DFT-r2SCAN gives AgCuAl [Imm2, No. 44] an atomic volume of 14 A^3/atom.
BLYP predicts that the (001) surface of rock-salt HfN [Fm-3m] (13.5 Å film) has a work function φ of 1.7 eV. Experimentally, HfN (Fm-3m) has a work function of 3.7 eV.
MACE-MPA-0 (machine-learned potential) predicts that a (0 1 0)-oriented RhPtO4 surface [Cmmm, No. 65] (12.9 Å film) has a surface energy per unit area of 0.7 J m⁻².
DFT-PBEsol gives a neutral Cu-on-Ta antisite in sulvanite-type Cu3TaSe4 [P-43m] (32-atom cell) a total magnetic moment per cell of 2 Bohr magnetons and a maximum spin magnetic moment on a single atom of 0.290 Bohr magnetons.